Simulation summary

PET-OMat-S+D3(BJ) (machine-learned potential) predicts that HfZrSnSe6 (P3m1, No. 156) (-1% isotropic strain within the (0001) plane) has an E(ε) − E(0) of 2.048 meV per atom and a ⟨σ∥⟩ (tension positive) of -1.357 GPa.
PET-OMat-S (machine-learned potential) gives ZrTa2W3C6 (Cm, No. 8) ([010] axis strained by +1.6%, remaining dimensions unchanged) an E(ε) − E(0) of 4.692 meV per atom and a uniaxial tensile stress (negative in compression) of 8.167 GPa.
PET-OMat-S (machine-learned potential) predicts that NbCo2Pt (P4/mmm, No. 123) ([110] axis strained by +2%, remaining dimensions unchanged) has an E(ε) − E(0) of 6.382 meV per atom and a uniaxial tensile stress (negative in compression) of 7.350 GPa.
rigid-ion Morse (force field) predicts that SnGe2O6 (C2/c, No. 15) (+1% isotropic strain within the (001) plane) has an E(ε) − E(0) of 1.735 meV per atom and a ⟨σ∥⟩ (tension positive) of 1.999 GPa.
EAM (force field) gives FeCoNi (Amm2, No. 38) ((001) biaxial strain, ε∥ = +3%, ε⊥ = 0) an E(ε) − E(0) of 19.75 meV per atom and a ⟨σ∥⟩ (tension positive) of 8.757 GPa.
PET-OMat-S (machine-learned potential) predicts that MnFe4Co3 (Pm, No. 6) (-0.5% uniaxial deformation along [001]) has an E(ε) − E(0) of 0.245 meV per atom and a uniaxial tensile stress (negative in compression) of -1.376 GPa.
PET-OMat-S (machine-learned potential) predicts that CoNiB2 (Pmn2_1, No. 31) (-1% uniaxial deformation along [100]) has an E(ε) − E(0) of 0.681 meV per atom and a uniaxial tensile stress (negative in compression) of -2.728 GPa.
SCAN gives InN (-1.2% isotropic strain within the (0001) plane) an E(ε) − E(0) of 5.652 meV per atom and a ⟨σ∥⟩ (tension positive) of -3.944 GPa.
PBEsol predicts that Ta2WMoAl12 (Pmmm, No. 47) (+4.5% [001]/[010] shear strain) has an E(ε) − E(0) of 10.28 meV per atom and a stress in shear of 4.814 GPa.
PBE gives In2GaAlO6 (R3, No. 146) (+0.8% isotropic strain within the (0001) plane) an E(ε) − E(0) of 1.693 meV per atom and a ⟨σ∥⟩ (tension positive) of 3.232 GPa.
PBEsol predicts that Pb4C3Ge (P-4m2, No. 115) (+1% isotropic strain within the (001) plane) (remark: doubtful) has an E(ε) − E(0) of 1.218 meV per atom.
GFN1-xTB (tight binding) predicts that In7AlN8 (Pm) (+0.5% biaxial strain in the (001) plane) has an E(ε) − E(0) of 0.365 meV per atom and a ⟨σ∥⟩ (tension positive) of 0.686 GPa.